1. Li5AlF8 in P6_3mc: r²SCAN magnetic moment per atom 0.00 μB per atom
2. Ni2RuPt4Ag2 in P-3m1: r²SCAN ΔHf -0.02 eV/atom
3. Cu2PoO4 in I4_1/a: r2SCAN+U+rVV10 ΔHf -0.99 eV/atom
4. HfGe11S24 (12-3) in P2: r2SCAN+rVV10 surface energy σ 0.65 J/m2
5. ZnGa2SiAs4 in I-42m, (101) surface: r2SCAN+rVV10 surface energy σ 1.09 J/m2
6. In3AlP4 in P-43m, O on P's site: the study of a defect in HSE06 (with r2SCAN's lattice and size correction) defect acceptor ionization energy EA − EV calculated with HSE06 1.24 eV, HSE06 ionization energy of the deepest defect level, measured from the nearer band edge 0.76 eV, EC − ED for O (HSE06) 0.76 eV
7. BeAl2GeN4 in Pc: r²SCAN magnetic moment per atom 0.00 μB per atom
8. LaBiOS2 in P21/m: the study of doping limits (r2SCAN+rVV10, against HSE06's band edges) p-type pinning level E_pin − E_VBM 0.64 eV, n-type doping limit below the conduction band minimum -0.50 eV